Zn3InGaO6 [R3m] | GGA-PBE | computed lowest direct bandgap: 0.948 eV
Cu2HgHfS4 [I-42m] | GGA-PBEsol (remark: doubtful) | ⟨ε_∞⟩: 9.679 | long-wavelength index of refraction (isotropic average): 3.111
RhCo [P-6m2], +1.2% (10-10) biaxial strain | GGA-PBEsol | frequency of the lowest Γ-point optical mode (negative values denote imaginary frequencies): 154.2 cm^-1
TiVSi2 [Cmmm], at 4 GPa | LAK | N(E_F): 0.568 states/eV per atom
CrTi2HfN4 [Pmmm] | MACE-MPA-0 (machine-learned potential) | bulk modulus B_0: 208 GPa
Pb2TiSnO6 [P4/mmm] | GGA-PBE (remark: doubtful) | harmonic average of the effective mass of holes over crystal directions: 1.557 m₀
Si2GeSn [Pm], +4.5% biaxial strain in the (010) plane | r²SCAN | cell volume per atom: 26 A^3/atom
Ti2CN [R-3m], ε_[0001] = +0.8%, uniaxial | GGA-PBEsol | unit cell dimension a: 3.001 Å | lattice parameter c: 29.70 Å | mass per unit volume: 5.238 g/cm^3 | average nearest-neighbor distance: 2.117 Å | shortest bond length from Ti to its first coordination sphere: 2.111 Å | longest Ti bond length in the first coordination shell: 2.147 Å
Ta3Ge [Pm-3m] | r²SCAN | cell volume per atom: 17 A^3/atom
In5PAs4 [I-4m2], +4.5% biaxial strain in the (001) plane | GGA-PBE | cell volume per atom: 30 A^3/atom
CoCu [P-6m2] | GGA-PBEsol | C12: 174.3 GPa | C13: 103.9 GPa | C33: 329.8 GPa | C44: 54.24 GPa | largest on-site spin moment: 1.563 Bohr magnetons | isotropically averaged Drude plasma energy: 6.419 eV
CuAu-ordered Ga2AsSb [P-4m2], +1% (001) biaxial strain | GGA-PBEsol | unit cell dimension a: 4.219 Å | lattice parameter c: 5.842 Å | mass per unit volume: 5.367 g/cm^3 | average nearest-neighbor distance: 2.540 Å | shortest bond length from Sb to its first coordination sphere: 2.622 Å | longest Sb bond length in the first coordination shell: 2.622 Å